Calculated properties

According to harmonic transition-state theory on optB88-vdW//rev-vdW-DF2, the reaction ZrCp2Cl2* + Al(N(CH3)2)2* → ZrCp2Cl* + Al(N(CH3)2)2Cl* on Al-terminated D023-ZrAl3(110) (remark: the same calculation in rev-vdW-DF2 missed its lab check on barriers) has a log10 of the forward rate constant in s⁻¹ at 200 °C, per site at unit coverages of 6.0, a log10 of the forward rate constant in s⁻¹ at 300 °C, per site at unit coverages of 6.9, a log10 of the forward rate constant in s⁻¹ at 400 °C, per site at unit coverages of 7.6 and a log10(k<sub>rev</sub>/s⁻¹) at 300 °C, per site at unit coverages of 2.3. According to r²SCAN with HSE06 band edges, Nb replacing Sc in bixbyite scandium oxide (8a site, CN = 6 (O), d<sub>avg</sub> = 2.12 Å) (remark: such peaks were too low in GaN) has an emission peak energy for radiative hole capture in charge state +1 of 2.67 eV. According to HSE06 on r²SCAN geometries, Li_i at the Ga-terminated core of the 30° Shockley partial in gallium arsenide (GaAs) (space group F-43m) (Burgers vector 1/6⟨112⟩, line along ⟨110⟩, glide plane (111), core structure: glide set, with its core atoms paired along the line, one defect per 16.0 Å of line) (remark: the same calculation in r2SCAN missed its lab check in Si; includes the potential of a charged line, which depends on the cell) has a binding energy to the dislocation (positive = attractive) at a Fermi level 0.42 eV above the VBM of 0.70 eV and a binding energy to the dislocation (positive = attractive) at a Fermi level 1.27 eV above the VBM of 0.70 eV. According to r2SCAN meta-GGA, polar orthorhombic Hf<sub>0.5</sub>Zr<sub>0.5</sub>O<sub>2</sub> (space group 29) with cation-site Er at 6.25% and compensating O vacancies on 1.56% of the O sublattice ((111) film, 0% biaxial strain, Hf<sub>15</sub>Zr<sub>15</sub>Er<sub>2</sub>O<sub>63</sub> SQS cell, homogeneous polarization switching via Pbcm with O crossing the cation planes) (remark: not checked against measurements) has a ferroelectric switching barrier of 160.2 meV per formula unit, an end-point energy difference of the switching path (final minus initial) at fixed dopant arrangement of 3.5 meV per formula unit and a P<sub>sp</sub> (half the switching charge along c) of 67.6 μC cm⁻². According to r2SCAN meta-GGA, an O atom (bonded to 3 In and 1 Zn; 2.39 Å from the defect) at an O vacancy (charge 0; the missing O was bonded to 3 In and 1 Zn; nearest metals Zn at 1.5 Å, In at 2.1 Å, In at 2.1 Å, In at 2.6 Å and In at 3.5 Å) in amorphous In-Ga-Zn-O (In:Ga:Zn = 2:1:1) (remark: not checked against measurements; a learned potential made the glass; it may ionize in a larger cell; with the core hole its sign may differ) has an O 1s binding energy shift without final-state effects, relative to the O average in the defect-free film of 0.48 eV and an O 1s BE shift (initial state only, same atom, defective minus pristine) of 0.21 eV. At the transition-state theory on PBEsol level, an Pd monomer at a step with a close-packed edge row on Pd(100) (remark: the same calculation in r2SCAN+rVV10 missed its lab check on barriers; the prefactor is assumed, and may be tenfold off) shows an interlayer mass-transport rate per path, exchange mechanism, downward, at 25 °C of 0.00083 s⁻¹, an interlayer mass-transport rate per path, exchange mechanism, downward, at 100 °C of 1.1 s⁻¹, an interlayer mass-transport rate per path, exchange mechanism, downward, at 250 °C of 4000 s⁻¹ and an interlayer mass-transport rate per path, exchange mechanism, downward, at 400 °C of 370000 s⁻¹. At the PBEsol ΔSCF on r²SCAN geometries level, C on N's site next to Ti on Al's site in wurtzite AlN (space group P63mc) (charge 0, atom: Ti with 1 C at 1.90 Å and 3 N at 1.96 Å, part of the defect) (remark: such values missed their lab check, which had only other elements) shows a ΔE<sub>B</sub>(Ti 2p) relative to Ti_Al (q = +1) of -1.43 eV. At the HSE06 on r²SCAN+rVV10 geometries level, ZrO<sub>2</sub> with the monoclinic P21/c structure and 6.25% cationic substitution by Sn (0% biaxial strain relative to the polar phase's (001) plane, lowest-energy orientation for this phase, one Zr<sub>30</sub>Sn<sub>2</sub>O<sub>64</sub> SQS cell) (remark: not checked against measurements) shows a calculated band gap (counting any defect levels) of 5.14 eV. At the rev-vdW-DF2 level, an ordered monolayer of the amine C4H11N (R-NH2 → RNH2*, R = butyl) on pristine α-Al<sub>2</sub>O<sub>3</sub>(1-102) (coverage 2.74 molecules nm⁻², 2 per surface cell) (remark: this kind of calculation missed its lab check; such tilts were far too large) shows a mean chain tilt from the substrate normal of 78.5 deg. According to r2SCAN meta-GGA, a Zn atom (bonded to 4 O; 3.45 Å from the defect) at an O vacancy with one H 2.7 Å away (charge -1; as H on metal; the missing O was bonded to 1 In and 3 Zn; the metals nearest to the vacant site are Zn at 1.6 Å, Zn at 1.8 Å, In at 2.0 Å, Zn at 2.2 Å and Zn at 3.1 Å) in amorphous In-Ga-Zn oxide (In:Ga:Zn = 5:1:6) (remark: not checked against measurements; a learned potential made the glass; it may ionize in a larger cell; metals trap two of the electrons, and in HSE06 such forms are almost never as stable as charge +1; without the cell's charged background, about 0.2 eV higher per unit of positive charge; with the core hole its sign may differ) has a Zn 1s binding energy shift without final-state effects, relative to the Zn average in the defect-free film of 0.07 eV and a Zn 1s BE shift (initial state only, same atom, defective minus pristine) of 0.07 eV. At the HSE06 at r²SCAN's lattice level, N on O's site next to Sr on La's site in rhombohedral LaAlO3 (space group R-3c) (charge +2, C1 symmetry) shows an average distance between the defect N atom and 2 neighboring O atoms of 1.457 Å. According to rev-vdW-DF2, an ordered monolayer of the phosphonic acid C10H6F17O3P (R-PO(OH)2 → RPO3H* + H*, R = 1H,1H,2H,2H-perfluorodecyl, H* on a surface anion) on bare rutile GeO<sub>2</sub>(110) (coverage 2.8 molecules nm⁻², 1 per surface cell) (remark: this kind of calculation missed its lab check; sensitive to the slab's thickness) has a coating thickness t (highest atom of the surface before coating to highest atom of the monolayer, H ignored) of 12.1 Å. According to r2SCAN meta-GGA, nickel monoaluminide (NiAl) (space group Pm-3m) (uniaxial strain ⊥ (110), zero transverse strain) (remark: past the first instability in r2SCAN) has an in-plane normal stress in the [001] direction at the highest stress (tensile positive, compressive negative) of 15.1 GPa, an in-plane normal stress perpendicular to [001] at maximum stress (tension positive) of 6.99 GPa, a minimum Ni–Al distance at maximum stress among atoms that are neighbors in the unstrained crystal of 2.48 Å, a max. Ni-Al interatomic distance at max. stress (zero-strain neighbor list) of 2.83 Å, a d<sub>min</sub>(Ni–Ni) at peak stress (neighbor pairs of the unstrained lattice) of 2.86 Å and a length of the longest original Ni–Ni bond at the stress maximum of 3.18 Å. According to DD-r²SCAN, a pair made of Sn replacing Ga and Be replacing Ga in β-gallium oxide (lowest-energy structure taken separately for each charge) (remark: not checked against measurements) has a minimum principal component of the elastic dipole tensor for q = 0 (positive = expansive) of -2.1 eV, a P<sub>2</sub> (q = 0), elastic dipole tensor eigenvalue with P<sub>1</sub> ≤ P<sub>2</sub> ≤ P<sub>3</sub> (positive for expansion) of -2.0 eV and an elastic dipole tensor, max. principal value (q = 0, > 0 for expansion) of -0.8 eV. At the rev-vdW-DF2 on r²SCAN+rVV10 geometries level, one calcium atom on an unsupported InSe monolayer with one selenium vacancy on the upper side (remark: not checked against measurements; from below, a trap on the path costs more to leave; leaving the opening costs more) shows an E<sub>a</sub> for penetration of the sheet from above, from the landing site of 1.11 eV and a crossing barrier from the lower face to the upper face, with the landed adatom as initial state of 1.63 eV. According to RPBE, diffusion of the Mo vacancy along the coincidence interface of tetragonal MoSi2(110) with Ti-terminated TiN(111) (coincidence-site match of 4:9 surface cells, θ = 0.1°, TiN strain 0.9%, 0.6%) (remark: the same calculation in r2SCAN missed its lab check; an idealized interface) has a migration energy along [-111] of 3.85 eV, an in-plane migration barrier perpendicular to [-111] of 3.85 eV, a minimum migration barrier over directions, relative to the bulk value of -1.48 eV and a migration barrier in the easiest direction minus the bulk's, plus the segregation energy of -3.25 eV. According to HSE06-D3(BJ)//r²SCAN+rVV10, the reaction CH3* + H* → CH4(g) (recombinative desorption) at two bonded surface atoms (Al-CH3 and As-H) on (110) surface of AlAs, otherwise clean (simulation cell of area 1.36 nm²) (remark: its k-points omit Γ, so the gap may be too wide) has a slab ε<sub>LUMO</sub> referenced to the vacuum level (after the step, any evolved gas removed) of -3.80 eV. According to PBEsol + non-self-consistent spin-orbit coupling on rescaled r²SCAN geometries, an isolated 3.15 nm thick (100) slab of platinum dialuminide (PtAl<sub>2</sub>) (space group Fm-3m) (21 atomic layers thick, Al-terminated top and bottom, current in the [011] direction at 300 K) (remark: not checked against measurements) has a G<sub>ball</sub>/W of 27.0 G₀/nm, a conductance per unit cross-section in the ballistic limit of 0.664 ×10¹⁵ S/m², a ballistic conductance per unit area normalised by its bulk value of 0.775 and an electrical conductivity normalized to the bulk value for the same constant relaxation time of 0.615. According to r2SCAN meta-GGA, a pair made of N at an interstitial site and antisite Si on the C sublattice in 4H-silicon carbide (4H polytype, charge +1, C1 symmetry, local vibrational mode: the 5th highest of 5, in a phonon gap) (remark: its lab check passed, but had no case like this) has a harmonic vibrational frequency shift on substituting ³⁰Si for the defect's ²⁸Si of -4.0 cm⁻¹. According to r²SCAN on HSE06 geometries, Cd on Ga's site next to P on N's site in wurtzite GaN (space group P63mc) (charge 0, spin 1/2, about Cs symmetry, nucleus: Ga with 4 N at 1.93 to 1.95 Å, 4.91 Å from the atom with the most spin, mean of 2 alike) (remark: the isotropic part lacks core polarization; in a test radical the isotropic part was over 25% off the all-electron value) has an A<sub>iso</sub>(⁶⁹Ga) of 8.77 MHz and a dipolar hyperfine coupling T(⁶⁹Ga) (A∥ = A<sub>iso</sub> + 2T) of 2.33 MHz. At the r2SCAN meta-GGA level, As-doped Σ9 (114)[1-10] symmetric tilt grain boundary in bcc Mo (energetically preferred interstitial position, 0.84 nm² of boundary area per solute atom) (remark: this method missed its lab check) shows an E<sub>seg</sub> relative to a substitutional site in bulk Mo (negative if bound) of -0.95 eV. At the CCSD(T)//ωB97X-D3(BJ) level, the gas-phase dissociation VH(NHMe)3 → V(NHMe)3 + H (remark: not checked against measurements; some of this molecule's thresholds have a large triples correction) shows a bond dissociation energy D_0 of 2.59 eV. At the PBEsol on HSE06 geometries level, a pair made of an O-site vacancy and Al replacing Zr in monoclinic zirconia (charge +2, spin 1/2, on the O site with 3 Zr at a mean 2.09 Å, about C1 symmetry, nucleus: Zr with 7 O at 2.04 to 2.30 Å, 4.35 Å from the atom with the most spin) (remark: the isotropic part is numerically unsure by about 3 MHz; the isotropic part lacks core polarization) shows an isotropic component of the ⁹¹Zr hyperfine tensor of -6.23 MHz. At the transition-state theory on r²SCAN+rVV10 level, the reaction O-WF5* + MeNH2 → O-WF4(NHMe)* + HF (co-reactant's ligand exchange; following O-H* + WF6 → O-WF5* + HF; the grafted W is bonded to one O of the surface) on (101) surface of α-cristobalite SiO<sub>2</sub> with 4.9 Q³ silanols per nm² (simulation cell of area 1.63 nm²) (remark: this method missed its lab check on barriers; a higher saddle may lie on the way; the products lie above the transition state) shows a log10 of the gas-surface reaction rate per available site (s⁻¹) at a reactant partial pressure of 1 Torr and 100 °C of 1.2, a log10 of the gas-surface reaction rate per available site (s⁻¹) at a reactant partial pressure of 1 Torr and 200 °C of 1.2, a log10 of the gas-surface reaction rate per available site (s⁻¹) at a reactant partial pressure of 1 Torr and 300 °C of 1.2, a log10 of the gas-surface reaction rate per available site (s⁻¹) at a reactant partial pressure of 1 Torr and 400 °C of 1.2, a base-10 logarithm of the forward reaction rate constant (s⁻¹) from the adsorbed complex at 100 °C of 1.2 and a base-10 logarithm of the forward reaction rate constant (s⁻¹) from the adsorbed complex at 200 °C of 4.0. At the HSE06 ΔSCF on r²SCAN geometries level, a pair made of Cu at an interstitial site and Sr replacing Hf in monoclinic hafnium oxide (space group P2<sub>1</sub>/c) (charge -1, atom: Sr with 7 O at 2.27 to 2.47 Å, part of the defect) (remark: such values missed their lab check, which had only other elements) shows a ΔE<sub>B</sub>(Sr 3d) relative to Sr_Hf (q = -2) of 0.38 eV. At the HSE06 hybrid DFT level, a Si vacancy defect near the (001) Si/Si<sub>4</sub>O<sub>5</sub>N<sub>2</sub> interface (d<sub>int</sub> = 1.0 Å (in Si, from interface #1)) (remark: one site in one model; one charge is only metastable; a nearby site is lower; a lower state of another sort isn't counted; this method missed its lab check) shows a 0/-1 trap level above the silicon valence band edge of 1.36 eV and a -1/-2 trap level above the silicon valence band edge of 1.44 eV. According to HSE06 hybrid DFT, Cd replacing Al in ordered AlSb<sub>0.5</sub>As<sub>0.5</sub> (space group P-4m2) (alloy with ordered site occupancies) (remark: not converged with the cell's size; not checked against measurements) has a luminescence band width at 300 K for capture of an electron by the defect with charge 0 of 0.26 eV. According to HSE06 on r²SCAN geometries, an In atom (bonded to 6 O at 2.06 to 2.28 Å) in amorphous oxide of In and Ga in the atomic ratio 1:2 (non-defective cell, melt-quench realization 5) (remark: such values missed their lab check, which had only other elements; a learned potential made the glass) has a ¹¹⁵In NQCC (C_Q) of -196 MHz. At the rev-vdW-DF2 level, an ordered monolayer of the phosphonic acid C12H24F3O3P (R-PO(OH)2 → RPO3H* + ½ H2, R = 12,12,12-trifluorododecyl) on unmodified aluminum (111) (remark: not checked against measurements; a thicker slab binds a little more weakly; a small difference, which magnifies errors) shows a ΔE<sub>rxn</sub> per additional molecule for a coverage change from 3.63 to 4.15 nm⁻² (exothermic if negative) of -3.2 eV and a ΔE<sub>rxn</sub> per additional molecule for a coverage change from 4.15 to 4.84 nm⁻² (exothermic if negative) of -2.9 eV. According to HSE06 (partly with r²SCAN force constants) + T-matrix and Boltzmann transport, N replacing O in zinc oxide (ZnO) (charge state q = 0, spin S = 1/2, defect density 1×10²⁰ cm⁻³) (remark: the same calculation in r2SCAN missed its lab check; leaves out scattering by the defect's spin or reorientation; the change in the bonds probably reaches beyond the atoms calculated) has a phonon thermal conductivity normal to the c-axis at 300 K of 36.0 W/m·K and a lattice thermal conductivity along the c axis at 300 K of 38.4 W/m·K. According to DFT (PBEsol), boundary diffusion of Ni in hcp Ru along the (10-12)[1-210] symmetric tilt boundary (remark: the same calculation in r2SCAN missed its lab check) has a solute segregation energy from the preferred site in bulk ruthenium (negative for binding) of -0.58 eV. At the rev-vdW-DF2//r²SCAN+rVV10 level, hexagonal La<sub>2</sub>O<sub>3</sub>(0001), clean at the outset, after O→F exchange of 7.5 O per nm² with 2 F per O removed (cell area 1.20 nm²) (remark: a rebuilt layer, which a real surface needn't reach) shows a vacuum level offset between the modified and unmodified surfaces (modified minus unmodified), referenced to the bulk-like region of the slab of -0.21 eV.